C<sub>3</sub>H<sub>4</sub>N<sub>2</sub>S [Pbca] by r2SCAN+rVV10 -> formation energy relative to the convex hull 178 meV/atom, crystal binding energy relative to isolated atoms 4.56 eV per atom, theoretical density 1.62 g/cm^3